First-principles data

Within r²SCAN, Ba5In3Ga2Sn (space group P-6m2) is found to have a heat of formation of -0.62 eV/atom. HfCo$_6$Ga$_5$ (space group Cmmm, orthorhombic) was studied in r²SCAN, where its magnetic moment per atom equals 0.00 μB per atom. HfZr$_3$Ag$_2$ (space group P4mm, tetragonal) was studied in r²SCAN, where its Re(ε) at 633 nm equals 1.3 and its absorptive part ε$_2$ of the complex permittivity for 633 nm light equals 25. AuIn$_5$Se$_8$ (space group P$\bar{4}$2m, tetragonal) was studied in r2SCAN + spin-orbit coupling, where its energy separation of the spin-split valence bands equals 8 meV, its spin-splitting parameter α of the valence band equals 0.14 eV Å, its spin splitting Δ$_{CB}$ equals 3 meV and its conduction-band spin-splitting coefficient α equals 0.36 eV Å.